PdPtAu in C2/m; r²SCAN; resistivity times mean free path along worst axis 15.9 ×10⁻¹⁶ Ω m²
ScPd₁₄Ga in P4/mmm; r²SCAN; resistivity times mean free path along worst axis 13.2 ×10⁻¹⁶ Ω m²
YZr2Co9 in R-3m; r²SCAN; resistivity times mean free path along worst axis 17.2 ×10⁻¹⁶ Ω m²; spin polarisation of current 57 %
La3Cu2Ge3 in Cmcm; r²SCAN; resistivity times mean free path along worst axis 48.1 ×10⁻¹⁶ Ω m²
SrNi4Ge6 in I-42m; r²SCAN; resistivity times mean free path along worst axis 18.2 ×10⁻¹⁶ Ω m²
HfZrAu2Ge4 in P4mm; r²SCAN; resistivity times mean free path along worst axis 17.7 ×10⁻¹⁶ Ω m²
Ba3Sr2Pd3 in Cm; r²SCAN; resistivity times mean free path along worst axis 83.9 ×10⁻¹⁶ Ω m²
Sc9ZrAl2 in P4/mmm; r²SCAN; resistivity times mean free path along worst axis 36.5 ×10⁻¹⁶ Ω m²